optB86b-vdW gives La4Te2Se2HF3 (space group No. 8) a calculated band gap of 1.06 eV.